Simulation summary

Formula, Symmetry, Method, Result
Ni6PdCu5, "Immm, no. 71", r2SCAN meta-GGA, site moments (Pd) 0.22 μB
In2UTe3, "C2/m, no. 12", r2SCAN+rVV10, site moments (U) 2.38 μB